Calculated properties

Crystal  Case  Theory  Remark  Result
the reaction CH3N(CH2)CH3* → CH3N(CH)CH3* + H* on Al/Ni-terminated NiAl(110)  -  RPBE//rev-vdW-DF2  not checked against measurements  reaction energy (each species adsorbed separately) 0.37 eV
the reaction Ti(N(CH3)2)2(NH2)* + H* → Ti(N(CH3)2)(NH2)* + HN(CH3)2* on N/Ti-terminated TiN(100)  -  optB88-vdW//rev-vdW-DF2  this method puts whole depositions too far uphill  reaction energy (each species adsorbed separately) 0.28 eV
bare Ru(0001)  reaction SiH2(NEt2)2 → SiH2(NEt2)2* (between the inhibitors; SiH2(NEt2)2 = bis(diethylamino)silane) at a full inhibitor layer of (dimethylamino)trimethylsilane (bound by SiMe3(NMe2) → SiC5H14N* + ½ H2; 1.9 per nm²), 1.57 nm² cell  rev-vdW-DF2//r2SCAN+rVV10  not checked against measurements; other bonds change too; the inhibitors move aside, over an unknown barrier  reaction energy (from the separated reactants to the adsorbed products) -1.32 eV
loss of one Cl atom from adsorbed SiCl2F to the surface, forming SiClF* and Cl*, on Si-terminated WSi2(112) in the tetragonal phase  -  optB88-vdW//rev-vdW-DF2  not checked against measurements  reaction energy (each species adsorbed separately) -0.25 eV
amorphous Si3N4 with 4.3 NH2 and 4.3 NH per nm²  reaction [C2F3O2]* + Ru(tmm)(CO)3 → [C2F3O2]Ru(tmm)(CO)2* + CO (Ru(tmm)(CO)3 = tricarbonyl(trimethylenemethane)ruthenium) at a full inhibitor layer of CF3COOH (bound by CF3COOH + NH2* → C2O2F3* + NH3; 3.4 per nm²), less one molecule per cell,, 1.16 nm² cell  r2SCAN+rVV10  not checked against measurements; its edge-sharing tetrahedra may be unusually reactive; one patch of a glass that a learned potential made; the slab has a lower form  reaction energy (from the separated reactants to the adsorbed products) 0.96 eV
*CH3CH(CH3)O → *CH3C(CH3)O + *H on Al3Ti(110) (Al-terminated)  -  optB88-vdW//rev-vdW-DF2  not checked against measurements  reaction energy (each species adsorbed separately) 0.92 eV
surface reaction Al(C2H5)3Br(ads) + TaBr4(ads) → Al(C2H5)2Br(ads) + Ta(C2H5)Br4(ads) on Al-terminated Al3Ta(110)  -  RPBE//rev-vdW-DF2  this method puts whole depositions too far uphill  reaction energy (each species adsorbed separately) 0.70 eV
bare Cu(111) surface  reaction Hf(MeCp)2Me(OMe) → Hf(MeCp)2(OMe)* + Me* (Hf(MeCp)2Me(OMe) = methoxo(methyl)bis(methylcyclopentadienyl)hafnium) at a full inhibitor layer of butylphosphonic acid (bound by BuPO3H2 → PC4H10O3* + ½ H2; 5.4 per nm²), 1.48 nm² supercell  r2SCAN+rVV10  not checked against measurements; a product has no bond to the surface, and might desorb; a surface atom is drawn up, over an unknown barrier; the inhibitors move aside, over an unknown barrier  reaction energy (from the separated reactants to the adsorbed products) 2.37 eV
amorphous Al2O3 film surface with an areal OH density of 7.2/nm²  reaction O-H* + Ru(EtCp)2 → O-Ru(EtCp)* + EtCpH (Ru(EtCp)2 = bis(ethylcyclopentadienyl)ruthenium), 1.11 nm² supercell  rev-vdW-DF2//r2SCAN+rVV10  not checked against measurements; one patch of a glass that a learned potential made; the slab has a lower form  reaction energy (from the separated reactants to the adsorbed products) 0.42 eV; reaction energy (from the separated reactants to the separated products) 1.57 eV; desorption energy of the gaseous product 1.15 eV
amorphous Ta2O5 film surface with an areal OH density of 4.7/nm²  reaction [C2H5O]* + MoO2Cl2 → Cl* + [C2H5O]MoO2Cl at a full inhibitor layer of ethanol (bound by EtOH + OH* → C2H5O* + H2O; 4.7 per nm²), less one molecule per cell,, 1.27 nm² supercell  HSE06-D3(BJ)//r2SCAN+rVV10  not checked against measurements; one patch of a glass that a learned potential made; the slab has a lower form  reaction energy (from the separated reactants to the separated products) 0.15 eV
decomposition Ir(CH2CHCH2)2* → Ir(CH2CHCH2)(CH2CHCH)* + H* over Si-terminated IrSi(011), indexed with b < a < c  -  optB88-vdW//rev-vdW-DF2  this method puts whole depositions too far uphill  reaction energy (each species adsorbed separately) 0.08 eV
CH3CHCH(ads) → CH3CCH(ads) + H(ads) on the Ni(111) surface  -  optB88-vdW//rev-vdW-DF2  not checked against measurements  reaction energy (each species adsorbed separately) -0.54 eV
Si(100)-(2×1) with one OH and one H per dimer, all OH on the same side of the dimer row  reaction O-H* + O-AlCl2* → (O)2AlCl* + HCl (later ligand exchange; following O-H* + AlCl3 → O-AlCl2* + HCl; the grafted Al is bonded to one O and one OH of the surface), 1.18 nm² surface cell  HSE06-D3(BJ)//r2SCAN+rVV10  not checked against measurements  reaction energy (to the separated products) 1.61 eV; reaction energy (to the adsorbed products, before desorption) 1.01 eV; desorption energy of the gaseous product 0.61 eV
the reaction CoH(PF3)3* → CoH(PF3)2* + PF3* on Si-terminated CoSi2(111)  -  optB88-vdW//rev-vdW-DF2  this method puts whole depositions too far uphill  reaction energy (each species adsorbed separately) -0.73 eV
Al–acac cleavage in Al(CH3CH(CH2)CH3)(acac)* forming Al(CH3CH(CH2)CH3)* and acac* on the Al/Co-terminated (110) surface of CoAl  acac: acetylacetonate  RPBE//rev-vdW-DF2  this method puts whole depositions too far uphill; the program warned about an electronic state  reaction energy (each species adsorbed separately) 0.37 eV
CH2CH_ads → CH2C_ads + H_ads on silicon-terminated TiSi2(111) with the C54 structure  -  r2SCAN+rVV10//rev-vdW-DF2  not checked against measurements  reaction energy (each species adsorbed separately) 0.40 eV